Simulation summary

## GeSi3 (space group P-4m2), Zn on Ge's site, an ordered alloy
DFT-r2SCAN results
remark: may be far off, from a poor partition
Bader charge of the Zn atom in charge state -1: 0.03 e
Bader charge of the Zn atom in charge state -2: 0.03 e

## clean (10-10)-oriented slab of wurtzite ZnO, top Zn atom (originally bonded to 3 O) carrying 1 hfac (the surface has 1 H on its O atoms), surface unit cell of 1.34 nm²
r²SCAN+rVV10 results
atomic charge of Zn from Bader analysis: 1.37 e
sum of the Bader charges of the ligands: -0.81 e
outward relaxation of the Zn atom: 0.41 angstrom
minimum bond length of the Zn atom to the surface: 1.93 angstrom
number of remaining Zn–surface bonds: 3

## exposed (100) plane of delta-phase ZnCl2, top Zn atom (originally bonded to 4 Cl) carrying 1 py (py = pyridine), surface unit cell of 1.82 nm²
r²SCAN+rVV10 results
atomic charge of Zn from Bader analysis: 1.23 e
sum of the Bader charges of the ligands: 0.13 e
outward relaxation of the Zn atom: 0.58 angstrom
minimum bond length of the Zn atom to the surface: 2.36 angstrom
number of remaining Zn–surface bonds: 4

## corundum-type gallium sesquioxide, zinc interstitial
DFT-r2SCAN results
Bader charge of the Zn atom in charge state +2: 1.30 e

## zinc-blende AlAs (space group F-43m), interstitial Zn
DFT-r2SCAN results
Bader charge of the Zn atom in charge state +2: 0.62 e
Bader charge of the Zn atom in charge state 0: -0.29 e

## AlIn3As4 (space group P-43m), zinc-on-aluminum substitution, alloy with an ordered atomic arrangement
r²SCAN+rVV10 results
Bader charge of the Zn atom in charge state -1: 0.60 e

## (110) ZnF2, top Zn atom (originally bonded to 5 F) carrying 1 Cl (the surface has 1 F fewer), surface unit cell of 1.65 nm²
r²SCAN+rVV10 results
atomic charge of Zn from Bader analysis: 1.49 e
outward relaxation of the Zn atom: 0.07 angstrom
minimum bond length of the Zn atom to the surface: 2.03 angstrom
number of remaining Zn–surface bonds: 5

## anatase TiO2 (space group I41/amd), interstitial Zn
DFT-r2SCAN results
Bader charge of the Zn atom in charge state +2: 1.32 e

## ferroelectric lithium metaniobate, zinc interstitial
DFT-r2SCAN results
remark: the guest may have taken a host atom's site
Bader charge of the Zn atom in charge state +2: 1.39 e

## Al7InN8 (space group Cm), zinc-on-indium substitution, alloy with an ordered atomic arrangement
DFT-r2SCAN results
Bader charge of the Zn atom in charge state -1: 1.08 e

## In4AsP3 (space group P-43m), zinc interstitial, alloy with an ordered atomic arrangement
r²SCAN+rVV10 results
Bader charge of the Zn atom in charge state +2: 0.70 e
Bader charge of the Zn atom in charge state +1: 0.47 e